Simulation summary

crystal; symmetry; case; functional; remark; principal ¹⁷O hyperfine value (smallest in size) [MHz]; principal ¹⁷O hyperfine value (middle in size) [MHz]; principal ¹⁷O hyperfine value (largest in size) [MHz]; core-polarization part of the isotropic ¹⁷O hyperfine coupling [MHz]
θ-Al2O3; C2/m; N on O's site next to a vacancy of Al, charge +3, spin 1/2, on the Al site with 4 O at a mean 1.77 Å and the O site with 3 Al at a mean 1.83 Å, about Cs symmetry, nucleus: O with 4 Al at 1.82 to 2.03 Å, 3.23 Å from the atom with the most spin; DFT-HSE06; -; -1.29; -1.39; -4.18; 0.51
monoclinic ZrO2; -; Tc_{Zr} center, charge +1, spin 1, about C1 symmetry, nucleus: O with 1 Tc at 1.92 Å and 2 Zr at 2.16 to 2.23 Å, 1.92 Å from the atom with the most spin; DFT-HSE06; -; -2.09; 3.18; -15.6; 4.43
monoclinic HfO2; P2_1/c, No. 14; La_{Hf}-La_{Hf} pair, charge -1, spin 1/2, about C1 symmetry, nucleus: O with 3 Hf at 2.05 to 2.17 Å, 2.8 Å from the atom with the most spin; DFT-HSE06; this charge is never the stable one; -1.16; -1.33; -18.2; 4.59
ordered Hf0.5Zr0.5O2; Pc, No. 7; Ga_{Hf}-V_{O} pair, polar orthorhombic phase, Hf and Zr in alternate (001) planes, charge 0, spin 1/2, on the O site with 2 Hf and 1 Zr at a mean 2.11 Å, about C1 symmetry, nucleus: O with 1 Ga at 2.06 Å, 2 Zr at 2.14 to 2.28 Å and 1 Hf at 2.21 Å, 2.06 Å from the atom with the most spin; DFT-HSE06; this charge is never the stable one; -38.6; -38.7; -57.3; 4.54